First-principles data

Task: estimate the GFN1-xTB (tight binding) result for a free-standing 2D crystal of PtSe2 (platinum(IV) selenide) (biaxial in-plane strain ε = +2.4%).
Answer: strain energy 9.910 meV/atom and mean normal membrane stress (tension positive) 1.604 N/m

Task: estimate the PBE result for Sc2InGaO6 (space group R3) (-1.5% biaxial strain parallel to (10-10)).
Answer: cell parameter along the c axis 14.11 Å, ρ 5.319 g/cm3, mean nearest-neighbor separation 2.024 Å, distance from gallium to the closest atom in its first coordination shell 1.960 Å, longest center-to-vertex distance in the Ga coordination polyhedron 2.133 Å and lattice strain Δd/d0 of the (10-10) planes 1.381 %